Compound, Space group, Case, Theory, Result
CrCdSTe, P3m1, on the lattice of CrMnSTe, PBEsol, D(E) averaged from about 0.2 eV below to about 0.2 eV above EF 0.471 states/eV per atom; ⟨vF⟩ 2.082 10⁵ m/s; near-EF spin polarization 29.48 %; largest atomic spin magnetic moment 2.162 Bohr magnetons
hexagonal VMoN2, No. 187, "uniaxial [11-20] strain of +1.5%, laterally clamped", PBE, D(E) averaged from about 0.2 eV below to about 0.2 eV above EF 0.506 states/eV per atom; ⟨vF⟩ 3.975 10⁵ m/s; strain energy 3.828 meV/atom; uniaxial stress (tension positive) 8.879 GPa